Computed values

polar orthorhombic HfO2 in Pca21, S interstitial (S_i), most stable configuration on the diffusion path
functional: HSE06
remark: a rival form or path lies close; not checked against measurements
lowest eigenvalue of the elastic dipole tensor in charge state -2, with the Fermi level at the VBM (positive for lattice expansion): 14.4 eV
intermediate principal value of the elastic dipole tensor (positive = expansive) for charge state -2, Fermi level at the VBM: 30.0 eV
P1 in the -2 charge state for EF = Ev (elastic dipole principal values ordered P1 ≥ P2 ≥ P3, positive for dilatation of the crystal): 35.1 eV

monoclinic ZrO2, substitutional S impurity at the O site (S_O), minimum-energy configuration at every charge state
functional: r2SCAN
remark: not checked against measurements
lowest eigenvalue of the elastic dipole tensor in charge state 0 (positive for lattice expansion): -4.4 eV
intermediate principal elastic dipole component, charge 0 (sign convention: positive = expansive): 6.5 eV
maximum eigenvalue of the elastic dipole tensor Pij for q = 0 (positive = expansive): 21.4 eV

zircon (ZrSiO4), H–H defect pair (H_i–H_i), minimum-energy configuration at every charge state
functional: r2SCAN
remark: the pair may not be bound; not checked against measurements
lowest eigenvalue of the elastic dipole tensor in charge state -2, with the Fermi level at the VBM (positive for lattice expansion): 4.5 eV
intermediate principal value of the elastic dipole tensor (positive = expansive) for charge state -2, Fermi level at the VBM: 10.8 eV
P1 in the -2 charge state for EF = Ev (elastic dipole principal values ordered P1 ≥ P2 ≥ P3, positive for dilatation of the crystal): 14.4 eV

diamond cubic Si, substitutional Ta (Ta_Si), minimum-energy configuration at every charge state
functional: HSE06
lowest eigenvalue of the elastic dipole tensor in charge state 0 (positive for lattice expansion): 5.2 eV
intermediate principal elastic dipole component, charge 0 (sign convention: positive = expansive): 5.2 eV
maximum eigenvalue of the elastic dipole tensor Pij for q = 0 (positive = expansive): 8.5 eV

C in Fd-3m, Ge-vacancy complex (Va_C–Ge_C), most stable configuration on the diffusion path
functional: HSE06
remark: the same calculation in r2SCAN missed its lab check
lowest eigenvalue of the elastic dipole tensor in charge state -2, with the Fermi level at the VBM (positive for lattice expansion): -16.4 eV
intermediate principal value of the elastic dipole tensor (positive = expansive) for charge state -2, Fermi level at the VBM: 33.4 eV
P1 in the -2 charge state for EF = Ev (elastic dipole principal values ordered P1 ≥ P2 ≥ P3, positive for dilatation of the crystal): 33.4 eV

3C-SiC, carbon divacancy (Va_C–Va_C), minimum-energy configuration at every charge state
functional: r2SCAN
remark: not checked against measurements
lowest eigenvalue of the elastic dipole tensor in charge state +2, with the Fermi level at the VBM (positive for lattice expansion): -18.9 eV
intermediate principal value of the elastic dipole tensor (positive = expansive) for charge state +2, Fermi level at the VBM: -7.4 eV
P1 in the +2 charge state for EF = Ev (elastic dipole principal values ordered P1 ≥ P2 ≥ P3, positive for dilatation of the crystal): 18.5 eV

wurtzite AlN in P63mc, Os on Al's site, in its lowest form at each charge
functional: DD-r2SCAN
remark: not checked against measurements
lowest eigenvalue of the elastic dipole tensor in charge state 0 (positive for lattice expansion): -0.2 eV
intermediate principal elastic dipole component, charge 0 (sign convention: positive = expansive): 7.6 eV
maximum eigenvalue of the elastic dipole tensor Pij for q = 0 (positive = expansive): 13.4 eV

wurtzite GaN in P63mc, interstitial Li, in the lowest form on its migration path
functional: r2SCAN
remark: not checked against measurements
lowest eigenvalue of the elastic dipole tensor in charge state +1, with the Fermi level at the VBM (positive for lattice expansion): 4.2 eV
intermediate principal value of the elastic dipole tensor (positive = expansive) for charge state +1, Fermi level at the VBM: 7.6 eV
P1 in the +1 charge state for EF = Ev (elastic dipole principal values ordered P1 ≥ P2 ≥ P3, positive for dilatation of the crystal): 7.6 eV

hexagonal La2O3, substitutional Sc impurity at the La site (Sc_La), minimum-energy configuration at every charge state
functional: HSE06
remark: not checked against measurements
lowest eigenvalue of the elastic dipole tensor in charge state 0 (positive for lattice expansion): -6.9 eV
intermediate principal elastic dipole component, charge 0 (sign convention: positive = expansive): -6.9 eV
maximum eigenvalue of the elastic dipole tensor Pij for q = 0 (positive = expansive): -1.2 eV

C54 TiSi2, substitutional Pd impurity at the Ti site (Pd_Ti)
functional: PBEsol
remark: not checked against measurements
lowest principal elastic dipole moment (positive sign: defect expands the lattice): -3.0 eV
intermediate principal elastic dipole component (sign convention: positive = expansive): -0.2 eV
maximum eigenvalue of the elastic dipole tensor Pij (positive = expansive): 0.6 eV

zincblende GaP in F-43m, O interstitial (O_i), most stable configuration on the diffusion path
functional: HSE06
remark: not checked against measurements
lowest eigenvalue of the elastic dipole tensor in charge state 0 (positive for lattice expansion): 2.7 eV
intermediate principal elastic dipole component, charge 0 (sign convention: positive = expansive): 2.7 eV
maximum eigenvalue of the elastic dipole tensor Pij for q = 0 (positive = expansive): 15.5 eV

c-In2O3, substitutional Fe impurity at the In site (Fe_In), minimum-energy configuration at every charge state
functional: r2SCAN
remark: the supercell may bias an open shell's anisotropy; not checked against measurements
lowest eigenvalue of the elastic dipole tensor in charge state 0 (positive for lattice expansion): -7.6 eV
intermediate principal elastic dipole component, charge 0 (sign convention: positive = expansive): -7.4 eV
maximum eigenvalue of the elastic dipole tensor Pij for q = 0 (positive = expansive): -6.8 eV

rocksalt MgO, B interstitial (B_i), most stable configuration on the diffusion path
functional: r2SCAN
remark: the supercell may bias an open shell's anisotropy; not checked against measurements
lowest eigenvalue of the elastic dipole tensor in charge state -1, with the Fermi level at the VBM (positive for lattice expansion): 25.5 eV
intermediate principal value of the elastic dipole tensor (positive = expansive) for charge state -1, Fermi level at the VBM: 25.5 eV
P1 in the -1 charge state for EF = Ev (elastic dipole principal values ordered P1 ≥ P2 ≥ P3, positive for dilatation of the crystal): 26.4 eV

rhombohedral LaAlO3 in R-3c, vacant La site (Va_La), minimum-energy configuration at every charge state
functional: HSE06
remark: rough, as the host's stress is far from linear; the supercell may bias an open shell's anisotropy; not checked against measurements
lowest eigenvalue of the elastic dipole tensor in charge state -1, with the Fermi level at the VBM (positive for lattice expansion): -3.0 eV
intermediate principal value of the elastic dipole tensor (positive = expansive) for charge state -1, Fermi level at the VBM: 0.3 eV
P1 in the -1 charge state for EF = Ev (elastic dipole principal values ordered P1 ≥ P2 ≥ P3, positive for dilatation of the crystal): 3.0 eV

hcp Ru in P63/mmc, Ti on Ru's site
functional: RPBE
remark: the same calculation in PBEsol missed its lab check
lowest principal elastic dipole moment (positive sign: defect expands the lattice): 2.9 eV
intermediate principal elastic dipole component (sign convention: positive = expansive): 2.9 eV
maximum eigenvalue of the elastic dipole tensor Pij (positive = expansive): 5.0 eV

HfZrO4 in Pc, interstitial Ge, an ordered alloy, in the lowest form on its migration path
functional: PBEsol
remark: a rival form or path lies close; not checked against measurements
lowest eigenvalue of the elastic dipole tensor in charge state +4, with the Fermi level at the VBM (positive for lattice expansion): 14.6 eV
intermediate principal value of the elastic dipole tensor (positive = expansive) for charge state +4, Fermi level at the VBM: 21.3 eV
P1 in the +4 charge state for EF = Ev (elastic dipole principal values ordered P1 ≥ P2 ≥ P3, positive for dilatation of the crystal): 43.5 eV